{"compound": "(210)-oriented cubic SrMnO3 surface", "method": "r²SCAN", "specific surface energy [J/m2]": 1.45}